DFT results

We ran DFT (r2SCAN) on cubic Rh2CuBi intermetallic (space group Fm-3m, cubic) and found that its closest Rh–Bi contact distance is 2.73 Å and its closest Rh–Cu contact distance is 2.73 Å.
We ran r²SCAN+U on HgCo(CO3)2 (space group R-3) and found that its closest C–O contact distance is 1.29 Å, its closest Co–O contact distance is 2.10 Å and its closest Hg–O contact distance is 2.38 Å.
We ran r²SCAN+U on orthorhombic TlBa2Cu2AmO7 (space group Pmm2, orthorhombic) and found that its closest Cu–O contact distance is 1.95 Å, its closest Tl–O contact distance is 2.11 Å, its closest Am–O contact distance is 2.44 Å and its closest Ba–O contact distance is 2.63 Å.
We ran DFT (r2SCAN) on HfZr2InN (space group P4/mmm) and found that its closest Hf–N contact distance is 2.15 Å, its closest Zr–N contact distance is 2.30 Å and its closest Zr–In contact distance is 3.15 Å.
When Ti5Ge3O (space group P63/mcm) is calculated with DFT (r2SCAN), the closest Ti–O contact distance is 2.19 Å, the closest Ti–Ti contact distance is 2.61 Å and the closest Ti–Ge contact distance is 2.63 Å.
We ran DFT (r2SCAN) on tetragonal Sc5AgIn4 intermetallic (space group P4/mmm, tetragonal) and found that its closest Sc–Ag contact distance is 2.94 Å and its closest Sc–In contact distance is 3.10 Å.
When monoclinic HfCrZn11 intermetallic (space group C2/m, monoclinic) is calculated with DFT (r2SCAN), the closest Zn–Zn contact distance is 2.52 Å, the closest Cr–Zn contact distance is 2.56 Å and the closest Hf–Zn contact distance is 3.01 Å.
We ran r²SCAN+rVV10 on trigonal cesium yttrium zinc bromide (CsYZnBr6) (space group P312, trigonal) and found that its closest Zn–Br contact distance is 2.63 Å, its closest Y–Br contact distance is 2.79 Å and its closest Cs–Br contact distance is 3.56 Å.
When triclinic CoP2O7 (space group P-1, triclinic) is calculated with r²SCAN+U, the closest P–O contact distance is 1.50 Å and the closest Co–O contact distance is 1.88 Å.
When tetragonal manganese hafnium selenide (Mn2HfSe4) (space group P4122, tetragonal) is calculated with DFT (r2SCAN), the closest Mn–Se contact distance is 2.50 Å and the closest Hf–Se contact distance is 2.62 Å.
When hexagonal EuZnPH (space group P63mc, hexagonal) is calculated with DFT (r2SCAN), the closest Zn–H contact distance is 1.70 Å, the closest Zn–P contact distance is 2.42 Å and the closest Eu–H contact distance is 2.46 Å.
When Cs3Pa2UAs6 (space group C2/m) is calculated with r²SCAN+rVV10, the closest U–As contact distance is 2.84 Å, the closest Pa–As contact distance is 2.85 Å and the closest Cs–As contact distance is 3.67 Å.
We ran DFT (r2SCAN) on orthorhombic scandium aluminum boride (ScAlB4) (space group Pbam, orthorhombic) and found that its closest B–B contact distance is 1.67 Å, its closest Al–B contact distance is 2.22 Å and its closest Sc–B contact distance is 2.52 Å.
We ran r²SCAN+rVV10 on PdCr2Te6 (space group P-31m) and found that its closest Cr–Te contact distance is 2.70 Å and its closest Pd–Te contact distance is 2.71 Å.
When monoclinic CsPb(CO3)2 (space group C2/c, monoclinic) is calculated with DFT (r2SCAN), the closest C–O contact distance is 1.27 Å, the closest Pb–O contact distance is 2.36 Å and the closest Cs–O contact distance is 3.04 Å.
When rhombohedral Hf2WCr3 intermetallic (space group R-3m, rhombohedral) is calculated with DFT (r2SCAN), the closest Cr–Cr contact distance is 2.55 Å, the closest W–Cr contact distance is 2.56 Å and the closest Hf–W contact distance is 2.99 Å.
We ran DFT (r2SCAN) on tetragonal Mg4In4Ga intermetallic (space group I4/mmm, tetragonal) and found that its closest Mg–In contact distance is 3.10 Å and its closest Mg–Ga contact distance is 3.11 Å.
We ran r²SCAN+rVV10 on orthorhombic potassium cerium neptunium sulfide (KCeNpS4) (space group Imma, orthorhombic) and found that its closest Np–S contact distance is 2.71 Å, its closest Ce–S contact distance is 2.84 Å and its closest K–S contact distance is 2.96 Å.
We ran DFT (r2SCAN) on tetragonal TiV4Mn5 intermetallic (space group P4/mmm, tetragonal) and found that its closest V–Mn contact distance is 2.53 Å and its closest Ti–Mn contact distance is 2.63 Å.
We ran DFT (r2SCAN) on orthorhombic Th5GeS4 (space group Immm, orthorhombic) and found that its closest Th–S contact distance is 2.86 Å and its closest Th–Ge contact distance is 2.90 Å.
We ran DFT (r2SCAN) on orthorhombic Zn5Ga2Al12 intermetallic (space group Immm, orthorhombic) and found that its closest Ga–Al contact distance is 2.69 Å, its closest Zn–Al contact distance is 2.77 Å and its closest Al–Al contact distance is 2.78 Å.
We ran DFT (r2SCAN) on tetragonal YZrPd6 intermetallic (space group P4/mmm, tetragonal) and found that its closest Pd–Pd contact distance is 2.81 Å, its closest Zr–Pd contact distance is 2.81 Å and its closest Y–Pd contact distance is 2.86 Å.
We ran DFT (r2SCAN) on monoclinic Ca16Mg12Pd intermetallic (space group Cm, monoclinic) and found that its closest Mg–Pd contact distance is 2.88 Å, its closest Ca–Pd contact distance is 2.99 Å, its closest Mg–Mg contact distance is 3.05 Å and its closest Ca–Mg contact distance is 3.40 Å.
When tetragonal strontium platinum aluminum arsenide (Sr2Pt7AlAs3) (space group I-4m2, tetragonal) is calculated with DFT (r2SCAN), the closest Pt–As contact distance is 2.44 Å, the closest Pt–Al contact distance is 2.74 Å, the closest Pt–Pt contact distance is 2.74 Å and the closest Sr–Pt contact distance is 3.15 Å.
We ran DFT (r2SCAN) on monoclinic zirconium vanadium gallium carbide (Zr2V4Ga3C3) (space group C2/c, monoclinic) and found that its closest V–C contact distance is 2.00 Å, its closest Zr–C contact distance is 2.31 Å and its closest Ga–Ga contact distance is 2.63 Å.
When orthorhombic FrAsO2 (space group Pbcm, orthorhombic) is calculated with DFT (r2SCAN), the closest As–O contact distance is 1.69 Å and the closest Fr–O contact distance is 2.99 Å.
When barytocalcite BaCa(CO3)2 is calculated with DFT (r2SCAN), the closest C–O contact distance is 1.27 Å, the closest Ca–O contact distance is 2.31 Å and the closest Ba–O contact distance is 2.74 Å.
When trigonal barium lutetium molybdenum oxide (Ba3Lu2MoO9) (space group P-3m1, trigonal) is calculated with DFT (r2SCAN), the closest Mo–O contact distance is 1.93 Å, the closest Lu–O contact distance is 2.11 Å and the closest Ba–O contact distance is 2.89 Å.
We ran DFT (r2SCAN) on BaSrCa2Ag4 (space group R-3m) and found that its closest Ca–Ag contact distance is 3.23 Å, its closest Sr–Ag contact distance is 3.24 Å and its closest Ba–Ag contact distance is 3.37 Å.
We ran DFT (r2SCAN) on hexagonal hafnium gold carbide (Hf2AuC) (space group P63/mmc, hexagonal) and found that its closest Hf–C contact distance is 2.29 Å and its closest Hf–Au contact distance is 2.93 Å.
When Fr2SnAs2 (space group Ibam) is calculated with r²SCAN+rVV10, the closest Sn–As contact distance is 2.64 Å and the closest Fr–As contact distance is 3.80 Å.
When tetragonal lithium uranium chloride (LiUCl4) (space group I41/a, tetragonal) is calculated with r²SCAN+U, the closest Li–Cl contact distance is 2.40 Å and the closest U–Cl contact distance is 2.87 Å.